| crystal | symmetry | system | method | remark | result |
|---|---|---|---|---|---|
| a-Al2O3-coated a-InGaZnO4 | - | O atom (bonded to 1 Ga at 1.88 Å, 1 Zn at 1.91 Å, 1 Cu at 2.09 Å and 1 In at 2.27 Å; bonded to the added Cu; 3.4 Å into the amorphous InGaZnO4 from the interface) at Cu on Ga's site with added H (charge 0; spin moment 1 μB; 1.6 Å into the amorphous InGaZnO4 from the interface) in a stack | PBEsol ΔSCF on HSE06 geometries | atoms' shifts narrowly missed their lab check; one small model of the interface; the mean of any spin-split line | ΔE_B(O 1s) referenced to the average line position inside the a-InGaZnO4 layer without the defect -0.27 eV |
| Ar + As system (two neutral atoms in free space) | - | lowest-energy electronic solution found | scalar-relativistic r²SCAN | - | HOMO level at 1.1 Å separation -3.09 eV; HOMO level at 1.2 Å separation -3.20 eV; HOMO level at 1.3 Å separation -3.32 eV; HOMO level at 1.4 Å separation -3.44 eV; HOMO level at 1.5 Å separation -3.56 eV; HOMO level at 1.6 Å separation -3.66 eV |
| Pca2₁ ZrO2 with 6.25% Ge on the cation sites | - | film orientation (001), biaxial strain -3%, alloy model: one Zr30Ge2O64 SQS, domain state: single, tensor axes: 1 = long axis, 3 = P direction from the fluorite reference | r²SCAN | not checked against measurements | elastic tensor component C44 87 GPa; elastic tensor component C55 87 GPa; elastic tensor component C66 136 GPa |
| the aqueous cleavage of the Si-H bond of Si(SiH3)3-H (a cluster model of silicon) by water (helped by ethylenediamine) | - | 3 further explicit waters, etchant at 1 mol/L, associative path | PBE0-D3(BJ)/SMD//B3LYP-D4 | this method missed its lab check | ΔG of the reactant complex vs. separated reactants (25 °C) 24.4 kJ/mol; Gibbs free energy of the first transition state (Si-O bond formation) relative to the separated reactants at 25 °C 70.4 kJ/mol; free energy ΔG of the reaction intermediate referenced to infinitely separated reactants (adduct, 25 °C) 56.9 kJ/mol; ΔG‡ of TS2 (Si–H scission with H transfer, 25 °C) measured from the separated reactants 83.2 kJ/mol; G_rel of the product complex (25 °C, reference: infinitely separated reactants) -19.4 kJ/mol |
| CCO* dissociation to C2* + O* at the (10-15) surface of ruthenium | - | - | optB88-vdW//rev-vdW-DF2 | not checked against measurements | ΔE_r (each adsorbed species calculated separately) -0.93 eV |
| a Ga vacancy with added 2 H near the interface of amorphous SiO2 on amorphous InGaZnO4 (model 2) | - | 2.4 Å into the amorphous InGaZnO4 from interface 1 | TASK | one site in one model; a metastable level in HSE06; the defect moves or rebonds away from this site; includes a wider rearrangement of the stack; the same calculation in HSE06 missed its lab check | (+3/+2) charge transition level above the VBM of amorphous InGaZnO4 0.47 eV; (+2/+1) charge transition level above the VBM of amorphous InGaZnO4 0.31 eV; (+1/0) charge transition level above the VBM of amorphous InGaZnO4 0.87 eV |
| gaseous VCl3(NHMe) | - | name: trichloro(methylamido)vanadium | B2GP-PLYP-D3(BJ)//ωB97X-D3(BJ) | not checked against measurements; the double hybrid and the other functionals disagree; spin-contaminated | IP_vert 7.10 eV |
| CHNH* dissociation to HCN* + H* at the (111) surface of rhodium | - | - | harmonic transition-state theory on optB88-vdW//rev-vdW-DF2 | the same calculation in rev-vdW-DF2 missed its lab check on barriers | decadic logarithm of the forward rate coefficient in s⁻¹ at 200 °C 2.6; decadic logarithm of the forward rate coefficient in s⁻¹ at 300 °C 4.5; decadic logarithm of the forward rate coefficient in s⁻¹ at 400 °C 5.9; log10 of the backward rate constant in site⁻¹ s⁻¹ at 300 °C and unit coverages 4.8 |
| amorphous HfO2 surface with an OH density of 6.7 nm⁻² | - | reaction [C4H4N]* + Hf(NMe2)4 → NMe2* + [C4H4N]Hf(NMe2)3 (Hf(NMe2)4 = tetrakis(dimethylamido)hafnium) at a full inhibitor layer of pyrrole (bound by pyrrole + OH* → C4H4N* + H2O; 3.3 per nm²), 1.19 nm² supercell | ωB97M-V//r²SCAN+rVV10 | not checked against measurements; in the adsorbed product the ligand only bridges to the surface; one patch of a glass that a learned potential made; other bonds change too | ΔE, separated reactants → adsorbed products -0.85 eV |
| dissociative electron ionisation of isolated SnH2(NH3) (products: SnH2, NH3⁺, 2 e⁻) | - | - | PBE0-D3(BJ)//ωB97X-D3(BJ) | not checked against measurements | thermodynamic energy threshold E_thr at 0 K 10.86 eV |
| amorphous In-Ga-Zn oxide (In:Ga:Zn = 2:1:2) | - | Ga atom (bonded to 4 O; to 5 O without the defect; 2.46 Å from the defect) at an O vacancy holding two H (charge 0; as two H on metals; the missing O was bonded to 1 In, 1 Ga and 2 Zn; nearest metals Zn at 2.0 Å, Zn at 2.0 Å, Ga at 2.5 Å, In at 2.8 Å and Zn at 3.1 Å) | HSE06 on r²SCAN geometries | such values missed their lab check; a learned potential made the glass; includes a lasting rearrangement of the glass | ⁷¹Ga NMR quadrupolar coupling parameter C_Q 44.5 MHz |
| gas-phase reaction Sn(tBu)(NMe2)3 → SnH(NMe2)3 + Me2C=CH2 | - | - | transition-state theory on ωB97M-V//PBE0-D3(BJ) | not checked against measurements | lg(k∞/s⁻¹) at T = 200 °C -20.9; lg(k∞/s⁻¹) at T = 300 °C -14.9; lg(k∞/s⁻¹) at T = 400 °C -10.6 |
| Al in place of Hf paired with a vacancy of O at the 180° domain wall on (010) in polar orthorhombic (Pca21) HfO2 | - | with the tetragonal pattern kept and the polar layers in register, charge +1, defect at (0, 0, 0) and (0.25, -0.25, -0.25) of the non-polar parent's cell, 3-fold O site, one defect per 53 Å² of wall | LDA on r²SCAN+rVV10 geometries | not checked against measurements; uncorrected for its images' field, which can attract the wall | defect binding energy at the domain wall, where positive values favour binding 0.329 eV; absolute value of the defect energy difference between the two domains 0.033 eV |
| O2 adsorbate on the (110) face of fluorinated rutile TiO2, 5.2 terminal F/nm² and 5.2 bridging F/nm² | - | not dissociated, surface concentration 0.87E14 cm-2 | r²SCAN+rVV10 | not checked against measurements; depends on the slab's thickness; the surface is metastable, as it has a lower form | adsorption energy (negative if bound) -0.13 eV |
| AlN (wurtzite), Er content 8.33% of cation sites | - | σ = 0, monodomain, single SQS configuration, Al44Er4N48 | r²SCAN+rVV10 | not checked against measurements | elastic tensor component C11 362 GPa; elastic tensor component C12 142 GPa; elastic tensor component C13 116 GPa; elastic tensor component C33 330 GPa; elastic tensor component C44 110 GPa |
| an isolated pair of neutral Br and Rh atoms | - | lowest electronic state found, relative to the separate atoms | scalar-relativistic ωB97M-V | not checked against measurements | interaction energy at a separation of 0.9 Å 289.3 eV; interaction energy at a separation of 1 Å 179.0 eV; interaction energy at a separation of 1.1 Å 110.8 eV; interaction energy at a separation of 1.2 Å 68.64 eV; interaction energy at a separation of 1.3 Å 42.29 eV; interaction energy at a separation of 1.4 Å 25.68 eV |
| monoclinic ZrO2 | P21/c | Zn on Zr's site, charge -2 | r²SCAN | such values missed their lab check, which had only other elements | initial-state Zr 3d core-level binding energy shift relative to the pristine crystal for an atom 3.2 Å from the defect center -0.49 eV; mean Zr 3d BE shift vs. defect-free bulk in the initial-state approximation (2 atoms 3.4 Å from the defect centre, lower-valued of 2 groups at this distance) -0.50 eV; initial-state Zr 3d core-level shift (CLS, binding-energy scale) from pristine bulk for one atom in the shell 3.4 Å from the defect center, higher in value of the shell's 2 site classes -0.40 eV; initial-state Zr 3d BE shift vs. the perfect crystal (avg. of 2 atoms, 3.5 Å from defect center) -0.41 eV; initial-state Zr 3d core-level binding energy shift relative to the pristine crystal for an atom 3.6 Å from the defect center -0.45 eV; initial-state Zr 3d core-level binding energy shift relative to the pristine crystal for an atom 3.8 Å from the defect center -0.51 eV |
| single Al impurity in porous organosilicate glass (SiCOH) with methyl groups numbering two-thirds of the Si atoms | - | ground-state site in each structural model, averaged over models | r²SCAN | not checked against measurements; the glass is a bond-switching model | transition level ε(+/2+) measured from the VBM 0.28 eV; transition level ε(0/+) measured from the VBM 4.49 eV |
| SiO2 on Si(110) | - | Si dangling bond (backed by three Si, a centre of the Pb family) near the interface, 0.9 Å into the Si from interface 1, total charge 0, reaction: Si• + H2 → Si-H + H | LC-ωPBE | one path at one site in one model; the released atom ends up bonded, not free; the same calculation in HSE06 missed its lab check | forward barrier height 0.87 eV; backward barrier 0.83 eV; reaction energy (negative = exothermic) 0.04 eV |
| Sn substituting for one Ni atom at a depth of 0.5 Å in Ni/Si-terminated NiSi(111) | - | lattice constants ordered b < a < c | RPBE on rescaled rev-vdW-DF2 geometries | the same calculation in rev-vdW-DF2 missed its lab check on pure metals; a host atom moved far off its site | substitution energy (Sn taken from solid α-Sn, Ni returned to ferromagnetic solid Ni) 0.70 eV |
| amorphous In-Ga-Zn-O (In:Ga:Zn = 1:1:2) | - | Zn atom (bonded to 4 O; to 5 O without the defect; 2.41 Å from the defect) at an O vacancy holding two H (charge +2; as one H on metal and a hydroxyl; the missing O was bonded to 1 In and 3 Zn; nearest metals Zn at 2.0 Å, Zn at 2.0 Å, In at 2.1 Å, Zn at 2.4 Å and Zn at 3.6 Å) | r²SCAN | not checked against measurements; a learned potential made the glass; without the cell's charged background, about 0.2 eV higher per unit of positive charge; with the core hole its sign may differ | initial-state contribution to the Zn 1s binding energy shift from the average over Zn atoms in the defect-free film 0.65 eV; initial-state Zn 1s core-level binding energy shift relative to the same atom in the defect-free structure 0.58 eV |
| bare Mo(110) versus amorphous Si3N4 with 4.3 NH2 and 4.3 NH per nm² | - | initial uptake of bis(tert-butylimido)bis(dimethylamido)molybdenum after the inhibitor aniline (100 Pa; a layer with a one-molecule gap in each cell wherever it stays), precursor at 10 Pa | transition-state theory on rev-vdW-DF2//r²SCAN+rVV10 (no better than guessing on published processes) | this method missed its lab check on sticking probabilities; first steps on ideal surfaces, not a film's selectivity; one patch of a glass that a learned potential made; the limits are for a further step that takes 1 s or no time; the slab has a lower form; this approach missed its lab check on selectivity; uptake on Mo(110) is rough | lower bound on log10(r_uptake on Mo(110) / r_uptake on Si3N4) at 150 °C 1.9; lower bound on log10(r_uptake on Mo(110) / r_uptake on Si3N4) at 250 °C -1.2; lower bound on log10(r_uptake on Mo(110) / r_uptake on Si3N4) at 350 °C -3.3; upper bound of log_10(r_Mo(110)/r_Si3N4), r = uptake rate, at 150 °C 4.6; upper bound of log_10(r_Mo(110)/r_Si3N4), r = uptake rate, at 250 °C 3.5; upper bound of log_10(r_Mo(110)/r_Si3N4), r = uptake rate, at 350 °C 2.8 |
| GeH2 on hydroxylated α-cristobalite SiO2(101) with 4.9 Q3 silanols per nm² | - | not dissociated, surface concentration 0.61E14 cm-2 | rev-vdW-DF2//r²SCAN+rVV10 | the same calculation in r2SCAN+rVV10 missed its lab check; at best metastable, as a reacted form is lower in r2SCAN+rVV10 | adsorption energy (negative if bound) -0.83 eV |
| the transition state of the gas-phase reaction Si(OCH3)3(CH2CH2CH3) + Si(O)(OSiH3)3 → Si(OCH3)3(CH2CH2CH2) + Si(OH)(OSiH3)3 | - | doublet path; second reactant: a molecular model of a non-bridging oxygen, which is an Si-O radical; surface modeled: silica | ωB97X-D3(BJ) | - | r(C–H) for the bond being broken 1.15 Å; MBO of the breaking C–H bond 0.80; bond-forming O···H distance 1.53 Å; BO_Mayer(O–H) of the forming bond 0.17 |
| S + K system (two neutral atoms in free space) | - | lowest-energy state found, zero impact parameter, as a function of c.m. collision energy | scalar-relativistic r²SCAN | not checked against measurements | r_min at 1 eV 1.876 Å; r_min at 3 eV 1.755 Å; r_min at 10 eV 1.512 Å; r_min at 30 eV 1.232 Å; r_min at 100 eV 0.959 Å; r_min at 300 eV 0.694 Å |
| O interstitial in 2:1:3 (In:Ga:Zn) amorphous In-Ga-Zn oxide | - | at a site where it rests at charge 0 as a peroxide ion, with O bonded to Zn at 1.99 Å, Zn at 2.01 Å, Zn at 2.41 Å, and O bonded to Zn at 2.05 Å, Zn at 2.18 Å, In at 2.27 Å | HISS | a learned potential made the glass; not checked against measurements, and a related check on crystals missed; a single hole may be bound too weakly; one site in one model; includes a lasting rearrangement of the glass | transition level ε(-/0) measured down from the CBM 0.55 eV; transition level ε(2-/-) measured down from the CBM 1.34 eV; transition level ε(-/0) measured from the VBM 2.45 eV; transition level ε(2-/-) measured from the VBM 1.66 eV |
| alpha-Al2O3 | R-3c | interstitial C, charge 0, C1 symmetry, local vibrational mode: the highest of 2, mainly a stretch of O-C | HSE06 at r²SCAN's lattice | its lab check passed, but had no case like this | vibrational frequency in the harmonic approximation 1450 cm⁻¹ |
| O vacancy near the interface of SiO2 on Si3N4 | - | at a depth of 5.1 Å in amorphous SiO2 from interface 1, 2-fold coordinated by Si | HSE06 | one site in one model; includes a wider rearrangement of the stack; not converged with the cell's size; this method missed its lab check | defect effective U parameter centered on charge state +1 -0.04 eV |
| wurtzite GaN(0001) film sandwiched between Ta-terminated TaC(111) electrodes under short-circuit conditions | - | 8 cation planes thick, rock-salt TaC strained to fit the film, single domain, planes counted from the interface that the polarization points away from | r²SCAN+rVV10 | not checked against measurements; an interface reacted | mean net Bader charge on the cations of cation layer 1 1.61 e; mean net Bader charge on the cations of cation layer 2 1.61 e; mean net Bader charge on the cations of cation layer 3 1.62 e; mean net Bader charge on the cations of cation layer 4 1.62 e; mean net Bader charge on the cations of cation layer 5 1.62 e; mean net Bader charge on the cations of cation layer 6 1.62 e |
| beta-Ga2O3 (C2/m) containing 3.2×10²¹ sulfur atoms per cubic centimeter in place of 5.56% of its oxygen atoms | - | periodic array of neutral dopants, site beside 3 Ga (1 of them tetrahedral), at the undoped r2SCAN lattice, no spin-orbit coupling | LAK on r²SCAN geometries | not checked against measurements | rms electron–impurity matrix element times supercell volume at momentum transfer 0.87 Å⁻¹, 1.74 eV from the band edge 17 eV Å³ |
| reaction NbI5(g) + Si2H6(g) → Nb(SiH3)I4(g) + SiH3I(g) | - | - | ωB97M-V on a saddle from the learned potential OrbMol-v2 | not checked against measurements; DFT didn't confirm this saddle | electronic energy change from the separated reactants to the transition structure on the singlet potential energy surface 110.2 kJ/mol |
| vacant O site in amorphous Ga–Zn oxide (Ga:Zn = 1:1) | - | average of all samples | HISS | a learned potential made the glass; not checked against measurements | E_m (long-range, from the deepest site), q = +2 2.05 eV |